Simulation summary

Calculations on orthorhombic Zn4SSe2Te in Pmm2, orthorhombic with GGA-PBEsol (remark: doubtful) yield a long-wavelength index of refraction (isotropic average) of 2.777.

Calculations on MgCdZn2O4 in Pm (+1% biaxial strain in the (010) plane) with GGA-PBEsol (remark: doubtful) yield a long-wavelength index of refraction (isotropic average) of 2.287.